Simulation summary

amorphous InGaZnO4 cooled from the melt at 3 K/ps, O atom (bonded to 1 In, 1 Ga and 2 Zn at 1.85 to 2.21 Å), quenched structure 1, no defects by r2SCAN with semicore states (remark: such values missed their lab check; a learned potential made the glass) => electric quadrupole coupling constant C_Q of the O-17 nucleus 3.22 MHz